Simulation summary

a substitutional O atom in the top layer of Ti(0001) (off-site relaxation of O) was studied in r²SCAN+rVV10 on rescaled rev-vdW-DF2 geometries (remark: the same calculation in rev-vdW-DF2 missed its lab check on pure metals; magnetic, but relaxed without spin; metastable, as the impurity lies lower away from the site), where its E_sub (O from H2O(g) − H2(g), Ti to Ti(s)) equals -2.68 eV and its segregation energy relative to the equivalent site 4.5 Å below the surface (negative if this site is favored) equals -1.27 eV.

Within r²SCAN+rVV10//rev-vdW-DF2, the CHCO adsorbate on Pt(111) (remark: the same calculation in rev-vdW-DF2 missed its lab check) is found to have a formation energy taking CH4(g), H2O(g) and H2(g) as reference states of 2.61 eV.

m-phase HfO2 (P21/c) with a silicon content of 6.25% of all cations (on a (001) polar-phase template at 0% epitaxial strain, in its own energetically favored orientation, one Hf30Si2O64 quasirandom configuration) was studied in DFT-r2SCAN (remark: not checked against measurements), where its shortest pseudocubic lattice parameter equals 4.997 Å, its intermediate axis length of the pseudocubic unit cell equals 5.172 Å and its longest pseudocubic lattice parameter equals 5.298 Å.

Within DFT-PBEsol, strontium-doped tetragonal HfO2 (space group P42/nmc) with Sr on 3.12% of its cation sites and compensating vacancies on 1.56% of its O sites (on a (111) polar-phase template at +2% epitaxial strain, in its own energetically favored orientation, one Hf31SrO63 quasirandom configuration) (remark: not checked against measurements; the tetragonal cell is distorted, and is tetragonal only on average) is found to have a shortest pseudocubic lattice parameter of 5.083 Å, an intermediate axis length of the pseudocubic unit cell of 5.099 Å and a longest pseudocubic lattice parameter of 5.212 Å.

Within DFT-r2SCAN, oxygen vacancy in amorphous mixed In–Ga oxide, metal ratio In:Ga = 1:1 (realization no. 5 of the 180-atom cell, electron chemical potential at the CBM, atomic reference ½O2) (remark: a learned potential made the glass; not checked against measurements) is found to have a formation energy of the most favorable site in the +2 charge state of 1.72 eV and a formation energy of the most favorable site in the 0 charge state of 2.82 eV.

Within r²SCAN+rVV10, the reaction OMe* + SiMe3(NMe2) → NMe2* + SiMe3(OMe) (SiMe3(NMe2) = (dimethylamino)trimethylsilane) on SiO2(101) (α-cristobalite, OCH3 coverage 4.9 nm⁻²) (cell footprint 1.63 nm²) is found to have a d_TS(Si–O) of the bond formed in the reaction of 1.74 Å, a d_TS(N–Si) of the bond formed in the reaction of 1.81 Å, a d_TS(O–Si) of the bond cleaved in the reaction of 2.07 Å, a d_TS(Si–N) of the bond cleaved in the reaction of 2.50 Å, a lower bound on the imaginary frequency of the transition state of 68 cm⁻¹ and a zero-point correction to the TS energy referenced to the separated reactants of 0.14 eV.

Within DFT-HSE06, nitrogen-doped t-HfO2 (P42/nmc), anion-site dopant fraction 9.38%, compensating oxygen-vacancy fraction 4.69% of O sites (unstrained Hf32O55N6 supercell) (remark: not checked against measurements; the tetragonal cell is distorted, and is tetragonal only on average) is found to have a calculated E_gap (counting any defect levels) of 4.81 eV.

Within optB88-vdW//r²SCAN+rVV10, the reaction N-H* + MoO2Cl2 → N-MoO2Cl* + HCl at a full inhibitor layer of pivalic acid (bound by tBuCOOH + NH2* → C5H9O2* + NH3; 3.4 per nm²) on amorphous Si3N4 with 4.3×10¹⁴ cm⁻² NH2 and 4.3×10¹⁴ cm⁻² NH (cell footprint 1.16 nm²) (remark: not checked against measurements; from a constrained structure, not a true saddle; its edge-sharing tetrahedra may be unusually reactive; one patch of a glass that a learned potential made; the slab has a lower form) is found to have a saddle-point energy relative to the isolated reactants of 3.05 eV and an E_a from the adsorbed state of 3.47 eV.

Within ωB97M(2)//PBE0-D3(BJ), the gas-phase reaction PMe2Et → PMe2 + Et is found to have a bond-breaking enthalpy at 298 K of 305.0 kJ mol⁻¹.

the gas-phase dissociative ionization e⁻ + PH2(tBu) → PH2⁺ + tBu + 2 e⁻ was studied in CCSD(T)//ωB97X-D3(BJ) (remark: not checked against measurements), where its thermochemical threshold at 0 K equals 12.60 eV.

One CO molecule in amorphous Si4O5N2 network (guest in the most stable position of one cell, its centre 2.69 Å from the nearest atom of the empty glass, nearest guest–host pair C–O at 2.78 Å) was studied in r²SCAN+rVV10 (remark: not checked against measurements; a learned potential made the glass; for the intact gas, which may also react with the glass), where its binding energy of the dissolved species in the host (free gas as zero, negative if bound) equals -0.15 eV and its solution-energy zero-point correction ΔE_ZPE equals 0.04 eV.

Within r²SCAN+rVV10, a neutral Al atom on Ga's site in clean GaAs(110) surface (cell cross-section 1.35 nm² parallel to the surface) is found to have a ⟨d(Al–host)⟩ for the bonds of Al in the top atomic layer of 2.42 Å, a mean Al–host bond length with Al one atomic layer below the topmost layer of 2.46 Å, an avg. Al-host bond length (Al in atomic layer 3) of 2.45 Å, a mean length of the Al atom's bonds to the host (in the fourth atomic layer) of 2.45 Å and an average Al–host bond length for Al in the sixth atomic layer of 2.45 Å.

the gas-phase ion-pair formation e⁻ + CrO2I2 → CrO2I⁻ + I⁺ + e⁻ was studied in B2GP-PLYP-D3(BJ)//ωB97X-D3(BJ) (remark: not checked against measurements; the double hybrid and the other functionals disagree; includes a large, rough spin-orbit shift), where its thermochemical threshold at 0 K equals 10.51 eV.

The reaction P-O + NH3 → P-NH2 + H-O of one molecule with one P-O bond in B- and P-doped silica glass with B:P:Si = 3:2:14 (simulated as Si28B6P4O75) (at one 1.58 Å bond picked for a low transition state and for a low product, with the attacked P bonded to 4 O, and the leaving O to 1 P and 1 Si at an angle of 122° to the bond, at the transition state) was studied in r²SCAN+rVV10 (remark: the glass is a bond-switching model), where its imaginary frequency ν‡ with the rest of the glass network frozen equals 184 cm⁻¹, its P–O distance for the scissile bond (attacked to departing atom) equals 2.27 Å, its interatomic distance from the attacked P center to the N of the reacting molecule equals 1.79 Å, its distance between the N of the molecule and the transferred H equals 1.06 Å and its internuclear distance r from the migrating H to the leaving-group O equals 1.62 Å.

Within ωB97M-V//ωB97X-D3(BJ), gaseous MoF5(OH) (name: pentafluoro(hydroxo)molybdenum) is found to have a contribution of oxygen 2p atomic orbitals to the molecular orbital that loses an electron on vertical ionization of 73 %, a contribution of fluorine 2p atomic orbitals to the molecular orbital that loses an electron on vertical ionization of 23 % and a hole-orbital RMS radius (vertical ionisation) of 1.4 Å.

Within HSE06-D3//r²SCAN+rVV10, NH2 on the bare (0001) facet of hexagonal La2O3 (molecular adsorption, coverage 0.83 nm⁻²) (remark: not checked against measurements) is found to have an adsorption energy (negative if bound) of -0.63 eV.

Within DFT (LDA), Al-doped anatase TiO2 with 2 Al substituting for Ti and 1 oxygen vacancy per 8 formula units (lowest arrangement found, (101) film at -2% biaxial strain, space group P1, the ideal anatase cell's axes) (remark: the same calculation in r2SCAN+rVV10 missed its lab check; the anatase cell is partly reconstructed; functionals give different space groups; for one orientation of the dopants; r2SCAN+rVV10 missed a lab check of how strain shifts anatase's soft mode) is found to have a soft-mode frequency along the a axis of 583 cm⁻¹, a polar soft-mode frequency ω_SM along b of 129 cm⁻¹, a soft-mode frequency ω_s in the c direction of 349 cm⁻¹, a proportion of the ionic dielectric response along a arising from the soft phonon of 0.18, a fraction of the b-axis ionic permittivity due to the soft mode of 0.11 and a proportion of the ionic dielectric response along c arising from the soft phonon of 0.14.

The H interstitial in 4H-SiC (P6_3mc, no. 186) (4H, q = +1, Cs symmetry) was studied in PBEsol at r²SCAN's lattice, where its hydrogen–carbon bond distance in the defect center equals 1.134 Å.

Fe3Al2Si4 (Cmcm, no. 63) (r²SCAN geometry, a < c < b setting) was studied in DFT-r2SCAN, where its a-axis ρ₀λ figure of merit in the constant-mean-free-path approximation equals 9.66 ×10⁻¹⁶ Ω m², its ρ₀λ product along b (constant mean free path approximation) equals 209 ×10⁻¹⁶ Ω m², its ρ₀λ product along c (constant mean free path approximation) equals 211 ×10⁻¹⁶ Ω m² and its resistivity × mean free path (constant MFP, based on direction-averaged conductivity) equals 26.5 ×10⁻¹⁶ Ω m².

Within B3LYP-D4/C-PCM, the second transition state in the aqueous cleavage of the Si-Si bond of Si(SiH3)F2-SiH3 (a cluster model of silicon) by water (helped by H3PO4) (3 further explicit waters, etchant at 1 mol/L, associative path; at this point: Si-Si breaks and 2 H transfers) is found to have a Si–Si distance to the leaving group of 3.416 Å and a magnitude of the imaginary vibrational frequency of 102 cm⁻¹.

rutile TiO2 codoped with 1 Ca_Ti and 2 Ta_Ti per 16 f.u. (lowest-energy arrangement identified, unstressed, P1, a ≤ b in the ideal rutile setting, single-domain constant-strain response at 0 K) was studied in r²SCAN+rVV10 with PBEsol's Born charges and ε∞ (remark: this method missed its lab check; the rutile cell can't hold a distortion that may lower it; functionals disagree on how polar it is; the cell is polar, so this may be a frozen ferroelectric's response; undoped rutile TiO2 comes out much too soft), where its average static dielectric constant equals 174, its total (electronic + ionic) dielectric constant along a equals 139, its b-axis static k value equals 140 and its static k value in the c direction equals 243.

O at the coherent interface of Rh(111) with Ru(0001) (one solute atom per 0.75 nm², matched at 1:1 surface cells, rotated by 0°, Ru strained by -0.6% and -0.6%) was studied in RPBE (remark: the same calculation in r2SCAN missed its lab check; an idealized interface, with no sites tried inside the Ru; the conductor would break within itself first), where its solute-induced change in the work of separation per solute atom in the Rice-Wang model, solute on the Rh side after fracture (negative = embrittling) equals -3.02 eV.

the aqueous cleavage of the Ge-Ge bond of GeH2F-GeH3 (a cluster model of germanium) by OH⁻ (3 further explicit waters, etchant at 1 mol/L, associative path) was studied in ωB97M-V/C-PCM//B3LYP-D4 (remark: this method missed its lab check), where its G_rel of the reactant complex (RC) at 25 °C, with the infinitely separated reactants set to zero equals 44.3 kJ mol⁻¹, its relative Gibbs energy of intermediate 1 (adduct, 25 °C, separated reactants = 0) equals -14.2 kJ mol⁻¹, its ΔG(separated reactants → Int2) at 25 °C, with the bond cleaved and a new substituent on the central atom equals 49.5 kJ mol⁻¹, its G(TS3, H transfer) − G(isolated reactants) at 25 °C equals 63.2 kJ mol⁻¹ and its Gibbs free energy of the product complex relative to the separated reactants at 25 °C equals -23.4 kJ mol⁻¹.

Within RPBE-D3//r²SCAN+rVV10, HF adsorbed on bare monoclinic HfO2(001) (coverage 0.95 per nm², reacted: split into F (on Hf) and H (on O), 1 F-H bond opened) (remark: not checked against measurements; the surface is metastable, as it has a lower form) is found to have a reactive adsorption energy E_ads vs. gas-phase adsorbate (more negative = stronger binding) of -2.61 eV.

Ru at the Rh Σ3 (112)[1-10] symmetric tilt GB (fcc) (0.71 nm² per solute atom) was studied in DFT-r2SCAN (remark: this method missed its lab check), where its min E_seg vs. substitutional solute in bulk Rh (E_seg < 0: segregation favored) equals -0.02 eV.

A Li substitutional on Zn in zincite (ZnO) (Δμ_i = 0 for all elements, relative to the elemental phases) was studied in DFT-HSE06 (remark: a lower state may be missing; not checked against measurements), where its energy of defect formation with the Fermi level at the gap centre equals 0.61 eV, its most stable charge state with the Fermi level at midgap equals -1 e and its formation energy at the VBM for charge state -1 equals 1.88 eV.

Within LC-ωPBE-D3(BJ)/SMD//B3LYP-D4, the aqueous cleavage of the Hf-O bond of Hf(OH)3-OAl(OH)2(H2O) (a cluster model of doped or mixed HfO2) by HF2⁻ (3 additional explicit waters, etchant concentration 1 mol/L, via initial coordination of the entering group to the metal) (remark: this method missed its lab check; the metal has fewer neighbors than in many solids, so may react far more easily than its film; the metal may hold too few waters; ωB97M-V's barriers on metals are below measured ones; forms with a further bridge, which can be much lower, were left out) is found to have a free energy of activation ΔG_act (25 °C, max. rise from reactants or any prior minimum) of 58.3 kJ mol⁻¹ and a log10(k_Eyring/s⁻¹) per bond at 25 °C with 1 mol/L etchant of 2.6.

a-InGaZnO (In:Ga:Zn = 3:1:2) with one O atom replaced by F (mean of the values at the individual sites) was studied in HISS (remark: a learned potential made the glass; not checked against measurements; some sites trap no further electrons; some of its traps are shallow in r2SCAN, and may ionise in a larger cell), where its (−/+) charge transition level below the CBM equals -0.61 eV.

InMe3 adsorbed on GaN(0001), with OH on three in four of the top Ga atoms and H2O on the rest (molecular adsorption, coverage 0.95 nm⁻²) was studied in RPBE-D3//r²SCAN+rVV10 (remark: not checked against measurements; the slab has an unscreened polarization field; the surface is metastable, as it has a lower form; a bond of the surface opens), where its adsorption energy (negative if bound) equals -0.70 eV.

Within r²SCAN+rVV10, a surface Ir atom (bonded to O and 9 Ir, and to C of the adsorbate; 1.0 Å below the adsorbate-free surface's top heavy atom) beside reacted CoCp(CO)2 (split into C6H5CoO (on Ir) and CO (on Ir)) on Ir(111), with a quarter layer of O in fcc hollows (2×2) (coverage 0.98 per nm²) (remark: other products may be lower) is found to have a d(Ir–O) of 2.06 Å, a shortest Ir-Ir bond distance of 2.63 Å, a length of the longest iridium–iridium bond of 2.91 Å and a r(Ir_surf–C_ads) of 2.09 Å.

A Ru substitutional on Zr in monoclinic ZrO2 (most favourable atomic arrangement for each defect charge) was studied in DFT-HSE06 (remark: not checked against measurements), where its (0/+) charge transition level above the VBM equals 1.90 eV, its pressure coefficient of the (+1/0) charge transition level with respect to the valence band edge equals -1 meV/GPa and its ∂(E_CBM − ε(+1/0))/∂P equals -3 meV/GPa.

Within ωB97M-V//ωB97X-D3(BJ), electron-impact ion-pair formation from gas-phase (CF3)2CHOH giving CF3CH(CF2)OH⁺ and F⁻ (parent molecule: hexafluoroisopropanol) (remark: not checked against measurements) is found to have a thermochemical threshold at 0 K of 10.26 eV.